Simulation summary

formula & case & functional & remark & result \\
\hline
Pca2_1 Hf$_{0.5}$Zr$_{0.5}$O$_2$ (001) slab in vacuum (6 cation layers) & P along c, Hf and Zr in alternate planes, 1×2 periodicity, 2 OH⁻ on the positive polar surface and 2 H⁺ on the negative polar surface, doping 1 Mg_Hf and 1 V_O per 53 Å², dopant sites in the central layers & r²SCAN+rVV10 & not checked against measurements; the doped film is only metastable; includes a rearrangement of a face; sensitive to the arrangement of H; its sign can depend on which middle layer the dopants took & change in vacuum-level discontinuity on dopant incorporation (surface with positive polarization charge minus surface with negative polarization charge) -0.37 eV \\
Pca2_1 HfO$_2$ (111) slab in vacuum (6 cation layers) & c-polarized, +P face with 1 extra OH⁻ and −P face with 1 extra H⁺, doped 2 Y for Hf with 1 O vacancy per 45 Å² cell, dopants at the +P surface & PBEsol on r²SCAN+rVV10 geometries & not checked against measurements; includes a lasting rearrangement of the host; sensitive to the arrangement of H & change in vacuum-level discontinuity on dopant incorporation (surface with positive polarization charge minus surface with negative polarization charge) -0.91 eV \\
Pca2_1 Hf$_{0.5}$Zr$_{0.5}$O$_2$ (111) slab in vacuum (6 cation layers) & polar axis c, Hf and Zr in alternate planes, with 1 × (OH⁻ added on the positive face and H⁺ added on the negative face), doped with 1 La for Hf and 1 interstitial H per 45 Å² cell, dopants in the middle layers & LDA on r²SCAN+rVV10 geometries & not checked against measurements; sensitive to the arrangement of H; its sign can depend on which middle layer the dopants took & change in vacuum-level discontinuity on dopant incorporation (surface with positive polarization charge minus surface with negative polarization charge) -0.18 eV \\
Pca2_1 ZrO$_2$ (111) slab in vacuum (6 cation layers) & P along c, 1 × (+OH⁻ positive face, +H⁺ negative face), 2 Y-for-Zr substitution and 1 V_O per 46 Å² surface cell, dopants in the inner middle layers & r²SCAN+rVV10 & not checked against measurements; sensitive to the arrangement of H; its sign can depend on which middle layer the dopants took & change in vacuum-level discontinuity on dopant incorporation (surface with positive polarization charge minus surface with negative polarization charge) 0.60 eV \\
a free-standing (111) film of 6 cation layers cut from polar orthorhombic (Pca21) Hf0.5Zr0.5O2 & polar axis c, Hf and Zr in alternate planes, with 1 × (OH⁻ added on the positive face and H⁺ added on the negative face), doped with 2 Gd for Hf and 1 O vacancy per 45 Å² cell, dopants in the middle layers & r²SCAN on r²SCAN+rVV10 geometries & not checked against measurements; the doped film is only metastable; sensitive to the arrangement of H; its sign can depend on which middle layer the dopants took & change in vacuum-level discontinuity on dopant incorporation (surface with positive polarization charge minus surface with negative polarization charge) 0.37 eV \\
Pca2_1 ZrO$_2$ (001) slab in vacuum (6 cation layers) & P along c, 1×2 supercell, 2 × (OH⁻ on the P+ face, H⁺ on the P− face), 1 Ta_Zr and 1 N_O per 53 Å² cell, dopants in the central layers & LDA on r²SCAN+rVV10 geometries & not checked against measurements; sensitive to the arrangement of H; its sign can depend on which middle layer the dopants took & change in vacuum-level discontinuity on dopant incorporation (surface with positive polarization charge minus surface with negative polarization charge) -0.07 eV \\
m-Hf$_{0.5}$Zr$_{0.5}$O$_2$ ($\bar{1}$11) slab in vacuum (P21/c, 6 cation layers) & Hf and Zr in alternate planes, with 2 H2O taken up on each face, doped with 2 N for O and 1 O vacancy per 44 Å² cell, dopants in the middle layers & r²SCAN+rVV10 & not checked against measurements; sensitive to the arrangement of H; its sign can depend on which middle layer the dopants took & doping-induced change in the vacuum-level step (face with the higher undoped vacuum level minus face with the lower) 0.26 eV \\
free-standing HfO$_2$ slab (parent phase: tetragonal P42/nmc, orientation: (101), cation layers: 6) & indexed on a 3.6 × 3.6 × 5.2 Å cell, with 2 H2O taken up on each face, doped with 2 N for O and 1 O vacancy per 45 Å² cell, dopants in the middle layers & r²SCAN on r²SCAN+rVV10 geometries & not checked against measurements; sensitive to the arrangement of H; its sign can depend on which middle layer the dopants took & doping-induced change in the vacuum-level step (face with the higher undoped vacuum level minus face with the lower) 0.49 eV \\
a free-standing (111) film of 6 cation layers cut from polar orthorhombic (Pca21) Hf0.5Zr0.5O2 & polar axis c, Hf and Zr in alternate planes, 1×2 cell, with 2 × (OH⁻ added on the positive face and H⁺ added on the negative face), doped with 1 Si for Hf per 91 Å² cell, dopants in the outermost cation layer at the polarization's positive face & r²SCAN on r²SCAN+rVV10 geometries & not checked against measurements; includes a lasting rearrangement of the host; sensitive to the arrangement of H & change in vacuum-level discontinuity on dopant incorporation (surface with positive polarization charge minus surface with negative polarization charge) -0.08 eV \\